H at the Σ5 CSL twist boundary on the (001) plane of fcc Cu, GB solute coverage = 1.56 atoms nm⁻² / RPBE (remark: the same calculation in r2SCAN missed its lab check) / lowest segregation energy E$_{seg}$,min with respect to the most stable solute site in bulk Cu (negative if bound): -0.10 eV